First-principles data

crystal; space group; system; method; result
rhombohedral Mg2GdNi9; #166; neutral nickel-site vacancy (V_Ni) (site 3 of 3), 36-atom cell; PBEsol; "density of states within about 0.4 eV of the Fermi level 1.107 states/eV per atom; spin polarisation near the Fermi level -12.97 %; largest spin moment on one atom 6.920 μB"
rhombohedral ordered Sn0.125Ge0.75Si0.125; #146; -; optB88-vdW; density of states within about 0.4 eV of the Fermi level 0.225 states/eV per atom